Simulation summary

- NbBiO2Cl4 (Pm): r²SCAN+rVV10, averaged at 300 K average hole effective mass 1.91 mₑ